Calculated properties

Ni₃AuIn₄ (Im-3m); HSE12 (remark: without LO-TO splitting); highest optical phonon frequency at Γ: 199 cm⁻¹
Ag₃SO₄F (P-43m), at 4 gigapascals; PET-MAD-S 1.6 (machine-learned potential) (remark: without LO-TO splitting); highest optical phonon frequency at Γ: 1041 cm⁻¹
trigonal silver dicyanamide (P3₁21), +1% [1-100] uniaxial strain; GGA-PBEsol (remark: without LO-TO splitting); highest optical phonon frequency at Γ: 2376 cm⁻¹
AgMg₃Zn₂ (Amm2); HSE (remark: without LO-TO splitting); highest optical phonon frequency at Γ: 280 cm⁻¹
Sr₂YAgSe₄ (P2/m); GGA-PBEsol (remark: without LO-TO splitting); highest optical phonon frequency at Γ: 195 cm⁻¹
Ag₂AuTlTiTe₄ (P-42m); GGA-PBEsol (remark: without LO-TO splitting); highest optical phonon frequency at Γ: 268 cm⁻¹
CsMg₄PAs₂ (P4/mmm), at 3 gigapascals; r²SCAN (remark: without LO-TO splitting); highest optical phonon frequency at Γ: 340 cm⁻¹
Au2Ni4In2BC (I4/mmm); SevenNet-l3i5 (machine-learned potential) (remark: without LO-TO splitting); highest optical phonon frequency at Γ: 833 cm⁻¹
Ag₃Al (P-6m2); r²SCAN (remark: without LO-TO splitting); highest optical phonon frequency at Γ: 283 cm⁻¹
C11b molybdenum digermanide, +1.6% [001] uniaxial strain; HSE (remark: without LO-TO splitting); highest optical phonon frequency at Γ: 269 cm⁻¹
PbSn₂ZnTe₄ (C2/m); PET-MAD-S 1.6 (machine-learned potential) (remark: without LO-TO splitting); highest optical phonon frequency at Γ: 122 cm⁻¹
KLi₂P (R3m); BLYP (remark: without LO-TO splitting); highest optical phonon frequency at Γ: 451 cm⁻¹
Ba₂Au (P-3m1); GGA-PBEsol (remark: without LO-TO splitting); highest optical phonon frequency at Γ: 90 cm⁻¹
CsCl-type MnPd, under biaxial strain of -2.4% in the (001) plane; GGA-PBEsol (remark: not the ground state; without LO-TO splitting); highest optical phonon frequency at Γ: 217 cm⁻¹
K₂CaMgAs₂ (P-4m2); vdW-DF3-opt1 (remark: without LO-TO splitting); highest optical phonon frequency at Γ: 257 cm⁻¹
TaRh₂Al (P4/mmm), same cell size and shape as WRh₂Al; PET-MAD-S 1.6 (machine-learned potential) (remark: without LO-TO splitting); highest optical phonon frequency at Γ: 360 cm⁻¹